[r²SCAN] orthorhombic Ga5NiPdSr (0 1 0) surface in Imm2, No. 44, 17.8 Å thick layer: surface energy = 1.11 J m-2